DFT results

1. monoclinic Hf0.5Zr0.5O2 (P21/c) with Sr on 3.12% of its metal sites, 1.56% of its O sites vacant as charge compensation and an extra 3.12% vacant without it, zero stress, one Zr16Hf15SrO61 special quasirandom structure (SQS): r2SCAN+rVV10 mean Z* of Sr 2.53 e, mean Z* of Hf 5.14 e, mean Z* of Zr 5.04 e, mean Z* of O -2.63 e